First-principles data

P63/mcm Hf5Ge3(0001) on Fm-3m CaF2(111)
functional: r2SCAN+rVV10
remark: this method failed a lab check: work of separation
work of separation: 0.93 J/m^2

HfB2 (10-11) [P6/mmm]/AlSb (110) [F-43m] stack
functional: r2SCAN+rVV10
remark: this method failed a lab check: work of separation
work of separation: 1.77 J/m^2

Nb on c-BN(001)
functional: DFT (r2SCAN)
specific interface energy γ_i: 3.17 J/m^2

TaB2 (10-11) [P6/mmm]/Mo2N (100) [I41/amd] stack
functional: r2SCAN+rVV10
work of separation: 3.11 J/m^2
minimum interfacial distance: 2.19 Å
Φ(TaB2) − Φ(Mo2N): 0.47 eV

Nb3Si2 (111) [P4/mbm] deposited on AlNbO4 (20-1) [C2/m]
functional: r2SCAN+rVV10 with HSE06 band edges
remark: this method failed a lab check: a barrier's change between two metals on one substrate
Schottky barrier Φ_n: 0.66 eV
Schottky barrier Φ_p: 4.45 eV

PrSF (001) [P4/nmm]/Ba4Sb2O (001) [I4/mmm] stack
functional: r2SCAN+rVV10
work of separation: 0.44 J/m^2
minimum interfacial distance: 3.06 Å
interface dipole potential: 0.53 eV

Zr (10-11) [P63/mmc]/LaLuO3 (100) [Pnma] stack
functional: r2SCAN+rVV10
minimum interfacial distance: 2.18 Å
interface dipole potential: 1.78 eV

SnS (100) [Pnma]/As2Se3 (010) [P21/c] stack
functional: r2SCAN+rVV10
work of separation: 0.35 J/m^2
minimum interfacial distance: 3.32 Å
interface dipole potential: -0.06 eV

film of CuGaS2 (110) [I-42d] on GaP (110) [F-43m]
functional: hybrid DFT (HSE06)
remark: this method missed its lab check
band offset CBM(CuGaS2) − CBM(GaP): -0.17 eV

film of CaO2 (001) [I4/mmm] on CdS (110) [F-43m]
functional: r2SCAN+rVV10 with HSE06 band edges
band offset VBM(CaO2) − VBM(CdS): -0.27 eV
band offset CBM(CaO2) − CBM(CdS): 2.73 eV

Sc2Pt on top of AlAs (110)
functional: DFT (r2SCAN)
specific interface energy γ_i: -0.11 J/m^2

Fd-3m Si(110) on Fd-3m Bi2Sn2O7(110)
functional: r2SCAN+rVV10
work of separation: 1.60 J/m^2
minimum interfacial distance: 1.64 Å
interface dipole potential: 0.13 eV